How well do first-principles methods describe Mg3Ni20P6 (Fm-3m)?

### Lattice constant a
| source | value | notes |
|---|---|---|
| measured | 11.113 Å | C6Cr23 type |
| GGA-PBE | 11.09 Å | calculated |